Crystal, Symmetry, System, Functional, Remark, Surface energy [J/m²]
KSnAs, P63mc, (0001) surface, r2SCAN, may be polar, 0.42
(001)-oriented BaCaSn surface, "Pnma, #62", -, r2SCAN, -, 0.60
(113)-oriented Pt₅InP surface, "P4/mmm, #123", -, r2SCAN, -, 1.51
(011̄2)-oriented Ho₂FeAl₃ surface, "R3̄m, #166", -, r2SCAN+rVV10, -, 1.68
Ag6Zn7, R-3m, (10-17) surface, r2SCAN, -, 1.06
(011)-oriented HfTaC surface, "Pnma, #62", -, r2SCAN, -, 2.59
ScRu2Al, Fm-3m, (331) surface, r2SCAN, -, 2.15
(110)-oriented Mg₂VRh₅B₂ surface, "P4/mbm, #127", -, PBEsol, -, 2.40
Ba6ZrS8, Fm-3m, (210) surface, r2SCAN, -, 0.55
NiAu3, P4/mmm, (103) surface, r2SCAN+rVV10, -, 1.52
(110)-oriented W₃Ge₄ surface, "I4/mmm, #139", -, r2SCAN, -, 1.78
CsMnH3, R-3m, (01-12) surface, r2SCAN, -, 0.30
(010)-oriented NaTlS₃ surface, "Cm, #8", -, r2SCAN+rVV10, -, 0.40
(101̄7)-oriented GeSb₂Se₄ surface, "R3m, #160", -, r2SCAN+rVV10, may be polar, 0.40
Ca3PdSi3, Cmcm, (011) surface, r2SCAN, -, 0.99
(111)-oriented SrPt₂ surface, "Fd3̄m, #227", -, r2SCAN+rVV10, -, 1.42